DFT results

formula	symmetry	case	experiment	theory	result
LaZrO2	P3	-	-	r2SCAN meta-GGA	volume 16.7 Å³/atom
PdB3	C2/m	-	-	r2SCAN meta-GGA	energy of formation 0.19 eV/atom
NiFe2O4	Ima2	-	-	HSE06 hybrid DFT	volume 10.4 Å³/atom
Y2CrCo3	R-3m	-	-	GGA-PBEsol	shear modulus 52 GPa; Young's modulus 138 GPa
RuV2O6	P2_1	-	-	r²SCAN+U	calculated least direct gap 0.26 eV
MnPd	P2_1/c	-	-	r2SCAN meta-GGA	bulk modulus 132 GPa
Cu2O3	R-3c	-	-	r²SCAN+U	density 6.18 g/cm³; energy above competing phases 168 meV/atom
NaSrGd2Y3O5Cl6	Cm	-	-	HSE06 hybrid DFT	largest atomic moment 6.89 μB; magnetisation 0.00 T; lead of parallel spins over the best other order -33 meV per magnetic atom
Cs4CuGaTe4	Pban	-	-	r²SCAN+rVV10	volume 41.5 Å³/atom
Rb4MnCl6	R-3c	(12-32) slab	-	r²SCAN+U+rVV10	surface energy 0.31 J/m2
MgMn2Te3	I-4m2	-	-	r²SCAN+rVV10	volume 31.7 Å³/atom
Si2Te3	C2/c	-	-	rev-vdW-DF2	net moment 0.00 μB/atom
PtSnIrS5	P-1	-	-	r²SCAN+rVV10	energy of formation -0.44 eV/atom
Y2RuO6	Pbca	-	-	r2SCAN meta-GGA	volume 12.7 Å³/atom
ErFe3N4	Pmn2_1	-	-	r2SCAN meta-GGA	volume 11.4 Å³/atom
ThCuAsSe	P3m1	-	-	r2SCAN meta-GGA	volume 24.4 Å³/atom
CaFe4V2O12	P63/mmc	-	-	r²SCAN+U	bulk modulus 134 GPa
NaOH·H2O	C2/m	-	NaOH(H2O) (Pbca): density = 1710 kg/m³	r²SCAN+rVV10	density 1.78 g/cm³; energy above competing phases 15 meV/atom; cohesive energy 3.59 eV/atom
La3Sn	Pm-3n	-	-	r2SCAN meta-GGA	calculated band gap 0.00 eV
CuTiSe2	Cm	-	-	r2SCAN meta-GGA	bulk modulus 81 GPa
Sc2TiIr5B2	P4/mbm	-	-	the RPA on formation and cohesion (on r²SCAN's orbitals)	cohesive energy by the RPA 6.91 eV per atom
Ru2Cu4Si	Cmc2_1	-	-	r2SCAN meta-GGA	density 9.45 g/cm³; energy above competing phases 66 meV/atom; cohesive energy 4.81 eV/atom; states at Fermi level 0.49 per eV per atom
Cu2NOF5	Cc	-	-	r²SCAN+rVV10	net moment 0.00 μB/atom
GaSn3S7	R-3	-	-	r²SCAN+rVV10	bulk modulus 38 GPa